[r2SCAN] BiCd2O6As (space group Cmc21, #36), (130) surface plane, CdO termination above O: surface formation energy = 0.6 J/m^2
[r2SCAN] Fe5Ga2Si (space group I4/mmm), (001) surface, ending in Ga over 2 Fe: outward shift δz of outer Ga atoms with respect to mid-slab = -0.25 angstrom
[DD-RSH-CAM] PdCuSbS3 (space group P212121, #19), missing copper atom (v(Cu)): acceptor level (0/−) above Ev = 0.03 eV, acceptor level (0/−) below Ec = 1.40 eV
[r2SCAN] wurtzite BeO, interstitial boron (B(i)) diffusion, charge state +3 (remark: r2SCAN's barrier changed by +0.32 eV from the smaller supercell to the larger, so it may not be converged in the cell's size; this method missed its lab check): migration barrier in all three dimensions = 1.81 eV
[r²SCAN with HSE06 band edges] GaAl2N3 (space group Cc), N on Al's site, site 4a at 0.5 0.08 0.5, in the growth that favours it most (remark: further charges may be stable): midgap formation energy = 9.12 eV
[HSE06] BiLiF6 (space group R-3, #148), (0001) surface plane, half a plane of Li termination above 3 F, from the bulk band edges: E_vac − E_VBM = 11.0 eV
[HSE06] CuBiO2 (space group P21/m, #11), missing copper atom (v(Cu)): acceptor level (0/−) above Ev = 0.04 eV, acceptor level (0/−) below Ec = 1.79 eV
[r²SCAN with HSE06 band edges] Ba2BO3Br (space group P-3m1, #164), nitrogen substitutional on oxygen (N(O)), optimal growth conditions for forming the defect: midgap formation energy = 1.82 eV
[r²SCAN+rVV10] BiSnK2 (space group Pbcm, #57), (110) surface plane, K termination above K and K: mean of the two principal surface stresses (tension positive) = 0.2 N/m
[HSE06] 4H-SiC, defect pair of a hydrogen interstitial defect and a phosphorus substitutional on silicon (H(i)–P(Si)): metastable double donor level (2+/+) above Ev = 1.82 eV, metastable double donor level (2+/+) below Ec = 1.32 eV, metastable donor level (+/0) above Ev = 0.87 eV, metastable donor level (+/0) below Ec = 2.27 eV
[r2SCAN] ZnEuGe (space group P63/mmc, #194), (10-12) surface plane, ZnGe termination above 2 Eu: on-site magnetic moment μ of the outermost Eu atoms = 6.83 μ_B
[HSE06] Ca8SrAs6 (space group R-3, #148), missing calcium atom (v(Ca)), Wyckoff 6c, x = 0, y = 0, z = 0.33: acceptor level (0/−) above Ev = 0.04 eV, acceptor level (0/−) below Ec = 2.01 eV, double acceptor level (−/2−) above Ev = 0.16 eV, double acceptor level (−/2−) below Ec = 1.89 eV